First-principles data

formula  case  theory  remark  shortest edge length of the pseudo-cubic unit cell [angstrom]  second-longest pseudocubic lattice parameter [angstrom]  largest pseudocubic lattice parameter [angstrom]
tetragonal (P42/nmc) HfO₂:Y with Y at a cation-site fraction of 6.25% and compensating V_O at an O-site fraction of 1.56%  in-plane lattice fixed to the polar phase's (111) plane at +2% biaxial strain, most stable orientation of this phase, one Hf₃₀Y₂O₆₃ special quasirandom structure  r2SCAN  not checked against measurements; the tetragonal cell is distorted, and is tetragonal only on average  5.106  5.114  5.223
monoclinic HfO₂, space group P21/c, doped with strontium (6.25% of cation sites) and containing 3.12% compensating oxygen vacancies  in-plane lattice fixed to the polar phase's (111) plane at +2% biaxial strain, most stable orientation of this phase, one Hf₃₀Sr₂O₆₂ special quasirandom structure  r2SCAN  not checked against measurements  5.005  5.178  5.305
Ce-substituted HfO₂ with the tetragonal P42/nmc structure and an Ce cation fraction of 18.8%  cell and ions relaxed to zero stress, single Hf₂₆Ce₆O₆₄ SQS cell  PBEsol  the tetragonal cell is distorted, and is tetragonal only on average  5.140  5.140  5.201
antipolar orthorhombic (Pbca) Hf0.5Zr0.5O2 with Ga on 6.25% of the cation sites and compensating vacancies on 1.56% of the O sites  clamped to the polar phase's (001) plane at +2% biaxial strain, in its own lowest orientation, one quasi-random Hf15Zr15Ga2O63 cell  r²SCAN+rVV10  not checked against measurements  4.925  5.127  5.348
Ce-substituted ZrO₂ with the tetragonal P42/nmc structure and an Ce cation fraction of 6.25%  in-plane lattice fixed to the polar phase's (001) plane at +2% biaxial strain, most stable orientation of this phase, one Zr₃₀Ce₂O₆₄ special quasirandom structure  r2SCAN  not checked against measurements; the tetragonal cell is distorted, and is tetragonal only on average  5.171  5.200  5.411
tetragonal (P42/nmc) ZrO2 with Bi on 12.5% of the cation sites and compensating vacancies on 3.12% of the O sites  stress-free, one quasi-random Zr28Bi4O62 cell  r2SCAN  not checked against measurements  5.136  5.147  5.269
antipolar o-HfO₂ (Pbca) containing 12.5% Y and 6.25% Ge on a cation basis plus compensating V_O on 3.12% of the O sublattice  cell and ions relaxed to zero stress, single Hf₂₆Y₄Ge₂O₆₂ SQS cell  PBEsol  not checked against measurements  5.050  5.083  5.214
Ti-doped polar orthorhombic ZrO₂ (Pca2₁) with Ti on 6.25% of cation sites  in-plane lattice fixed to the polar phase's (001) plane at -1% biaxial strain, most stable orientation of this phase, one Zr₃₀Ti₂O₆₄ special quasirandom structure  LDA  not checked against measurements  4.945  5.048  5.149
HfO₂:Mg (Pca2₁, 3.12% cation-site substitution, 1.56% of O sites vacant for charge balance)  in-plane lattice fixed to the polar phase's (001) plane at 0% biaxial strain, most stable orientation of this phase, one Hf₃₁MgO₆₃ special quasirandom structure  LDA  not checked against measurements  4.975  5.008  5.174
antipolar o-Hf₀.₅Zr₀.₅O₂ (Pbca) containing 6.25% Gd and 6.25% Sc on a cation basis plus compensating V_O on 3.12% of the O sublattice  cell and ions relaxed to zero stress, single Hf₁₄Zr₁₄Gd₂Sc₂O₆₂ SQS cell  LDA  not checked against measurements  5.012  5.049  5.178
V,N-codoped t-HfO₂ (P42/nmc) with 3.12% V on the cation sublattice and 1.56% N on the anion sublattice  cell and ions relaxed to zero stress, single Hf₃₁VO₆₃N SQS cell  HSE06  not checked against measurements; the tetragonal cell is distorted, and is tetragonal only on average  5.061  5.085  5.214
tetragonal (P42/nmc) HfO₂:Eu with Eu at a cation-site fraction of 6.25% and compensating V_O at an O-site fraction of 1.56%  cell and ions relaxed to zero stress, single Hf₃₀Eu₂O₆₃ SQS cell  HSE06  not checked against measurements; the tetragonal cell is distorted, and is tetragonal only on average  5.100  5.112  5.180
monoclinic (P21/c) Hf0.5Zr0.5O2 with Ce on 6.25% of the cation sites  clamped to the polar phase's (001) plane at -2% biaxial strain, in its own lowest orientation, one quasi-random Hf15Zr15Ce2O64 cell  PBEsol  not checked against measurements  4.960  5.155  5.388
tetragonal (P42/nmc) HfO₂:Ba with Ba at a cation-site fraction of 3.12% and compensating V_O at an O-site fraction of 1.56%  in-plane lattice fixed to the polar phase's (111) plane at -3% biaxial strain, most stable orientation of this phase, one Hf₃₁BaO₆₃ special quasirandom structure  r²SCAN+rVV10  not checked against measurements; the tetragonal cell is distorted, and is tetragonal only on average  5.057  5.090  5.129
vacancy-compensated Cd-doped HfO₂ in the antipolar Pbca structure, 9.38% Cd on cation sites, 4.69% V_O on O sites  cell and ions relaxed to zero stress, single Hf₂₉Cd₃O₆₁ SQS cell  PBEsol  not checked against measurements  5.022  5.096  5.180
12.5 cat% Si-doped t-ZrO₂ (P42/nmc) with dopants filling, one after another, neighboring cation layers normal to the polar-phase a axis  unstrained Zr₂₈Si₄O₆₄ supercell  r2SCAN  not checked against measurements; the tetragonal cell is distorted, and is tetragonal only on average  5.096  5.107  5.176
Pbca ZrO₂ with 6.25% Si cation-site substitution and 3.12% uncompensated O-site vacancies  cell and ions relaxed to zero stress, single Zr₃₀Si₂O₆₂ SQS cell  LDA  not checked against measurements  4.966  5.033  5.183
P21/c-phase HfO₂ with 6.25% of cation sites Al, 3.12% of cation sites Ti and 1.56% of O sites vacant to compensate charge  cell and ions relaxed to zero stress, single Hf₂₉Al₂TiO₆₃ SQS cell  PBEsol  not checked against measurements  5.085  5.131  5.274
tetragonal (P42/nmc) Hf0.5Zr0.5O2 with Gd on 12.5% of the cation sites and compensating vacancies on 3.12% of the O sites  clamped to the polar phase's (111) plane at -2% biaxial strain, in its own lowest orientation, one quasi-random Hf14Zr14Gd4O62 cell  PBEsol  not checked against measurements; the tetragonal cell is distorted, and is tetragonal only on average; nearer to cubic than to tetragonal  5.090  5.112  5.124
baddeleyite-type (P21/c) Hf₀.₅Zr₀.₅O₂ with 3.12% of O sites left empty and no charge compensation of the vacancies  cell and ions relaxed to zero stress, single Hf₁₆Zr₁₆O₆₂ SQS cell  r²SCAN+rVV10  not checked against measurements  5.100  5.212  5.251
monoclinic (P21/c) HfO2 with Cr on 12.5% of the cation sites and compensating vacancies on 3.12% of the O sites  stress-free, one quasi-random Hf28Cr4O62 cell  HSE06  not checked against measurements  5.121  5.123  5.286
oxygen-deficient tetragonal HfO₂ (P42/nmc), 4.69% of O sites vacant with no charge compensation  unstrained Hf₃₂O₆₁ supercell  r²SCAN+rVV10  not checked against measurements  5.035  5.038  5.164
monoclinic HfO₂, space group P21/c, doped with strontium (3.12% of cation sites) and containing 1.56% compensating oxygen vacancies  in-plane lattice fixed to the polar phase's (001) plane at +3% biaxial strain, most stable orientation of this phase, one Hf₃₁SrO₆₃ special quasirandom structure  LDA  not checked against measurements  5.047  5.132  5.349
vacancy-compensated Y-doped Hf₀.₅Zr₀.₅O₂ in the antipolar Pbca structure, 6.25% Y on cation sites, 1.56% V_O on O sites  in-plane lattice fixed to the polar phase's (111) plane at 0% biaxial strain, most stable orientation of this phase, one Hf₁₅Zr₁₅Y₂O₆₃ special quasirandom structure  r2SCAN  not checked against measurements  5.048  5.111  5.263
P21/c-phase HfO₂ with 6.25% of cation sites Y, 3.12% of cation sites Ti and 1.56% of O sites vacant to compensate charge  cell and ions relaxed to zero stress, single Hf₂₉Y₂TiO₆₃ SQS cell  LDA  not checked against measurements  5.075  5.144  5.222
Ge-doped monoclinic ZrO₂ (P21/c) with 12.5% of the cations substituted and the dopants clustered on neighboring sites  unstrained Zr₂₈Ge₄O₆₄ supercell  HSE06  not checked against measurements  5.073  5.111  5.366
non-polar orthorhombic (Pbcn) HfO2 with Fe on 18.8% of the cation sites and compensating vacancies on 4.69% of the O sites  stress-free, one quasi-random Hf26Fe6O61 cell  r²SCAN+rVV10  not checked against measurements  4.869  5.178  5.668
tetragonal (P42/nmc) ZrO₂:Sc with Sc at a cation-site fraction of 6.25% and compensating V_O at an O-site fraction of 1.56%  in-plane lattice fixed to the polar phase's (111) plane at -1% biaxial strain, most stable orientation of this phase, one Zr₃₀Sc₂O₆₃ special quasirandom structure  r2SCAN  not checked against measurements  5.082  5.087  5.204
vacancy-compensated Mg-doped Hf₀.₅Zr₀.₅O₂ in the antipolar Pbca structure, 3.12% Mg on cation sites, 1.56% V_O on O sites  in-plane lattice fixed to the polar phase's (111) plane at 0% biaxial strain, most stable orientation of this phase, one Zr₁₆Hf₁₅MgO₆₃ special quasirandom structure  r²SCAN+rVV10  not checked against measurements  5.024  5.076  5.244
Ge:ZrO₂, tetragonal P42/nmc, 6.25% cation-site substitution with 1.56% O-site vacancies that are not charge-compensated  cell and ions relaxed to zero stress, single Zr₃₀Ge₂O₆₃ SQS cell  r2SCAN  not checked against measurements  5.088  5.089  5.226
P21/c Hf₀.₅Zr₀.₅O₂ with 12.5% of the cations replaced by Y and 12.5% by Ta  cell and ions relaxed to zero stress, single Hf₁₂Zr₁₂Y₄Ta₄O₆₄ SQS cell  LDA  not checked against measurements  5.078  5.182  5.227
baddeleyite-type (P21/c) ZrO₂ with Sc substituting 6.25% of the cations, dopant-compensating vacancies on 1.56% of the O sites and additional uncompensated vacancies on 1.56% of the O sites  cell and ions relaxed to zero stress, single Zr₃₀Sc₂O₆₂ SQS cell  r²SCAN+rVV10  not checked against measurements  5.133  5.220  5.284